- Sn<sub>2</sub>Ni<sub>5</sub>Pd (Pmm2, No. 25): rev-vdW-DF2 electronic DOS in a window of about ±0.2 eV centered on the Fermi energy 0.671 states/eV per atom
- LaBiGa2O6 (P4/mmm): DFT-PBE density 8.104 g/cm3, mean nearest-neighbour distance 2.114 Å, cell parameter a 3.912 Å, c 7.811 Å, mean distance d<sub>avg</sub> of the 6 nearest atoms from the Ga site 1.955 Å
- VNb<sub>4</sub>TiN<sub>6</sub> (Pmm2, No. 25): LAK (remark: doubtful: it includes the strain energy of another functional's geometry) enthalpy of formation -1.16 eV atom⁻¹
- TlMnF3 (Pm-3m), +0.75% uniaxial strain along [001]: DFT-PBE (remark: doubtful) electron effective mass 0.51 m_0